Compound  System  Theory  Remark  Result
0.25 ML O(hcp)/Ru(0001)-(2×2)  surface Ru atom (bonded to 9 Ru, and to I of the adsorbate; 1.2 Å below the adsorbate-free surface's top heavy atom; one of 5 alike) beside reacted SiI4 (split into ISi (on O and Ru) and 3 × I (on Ru)), coverage 0.99 per nm²  PBEsol ΔSCF on r2SCAN+rVV10 geometries  its lab check passed, but had no case like this; other products may be lower  core-level Ru 3d5/2 binding energy (from the Fermi level, calibrated to one measured line) 279.64 eV; core-level Ru 3d5/2 binding-energy shift (relative to the substrate's own line) -0.35 eV
clean RuAl(110)  surface Ru atom (bonded to 6 Al and 4 Ru, and to O of the adsorbate; 0.2 Å above the adsorbate-free surface's top heavy atom; one of 2 alike) beside intact adsorbed O2, coverage 1.00 per nm²  PBEsol ΔSCF on r2SCAN+rVV10 geometries  its lab check passed, but had no case like this; its calibration, in a metal, may not carry over; at best metastable, as a reacted form is lower  core-level Ru 3d5/2 binding energy (from the Fermi level, calibrated to one measured line) 279.26 eV